DFT results

We ran r²SCAN on In replacing Zn (In_Zn) in zinc-blende ZnSe (charge state +1) and found that its average Bader charge of 4 Se atoms 2.6 Å from the defect center is -0.79 e and its average Bader charge of 12 Zn atoms 4.1 Å from the defect center is 0.80 e.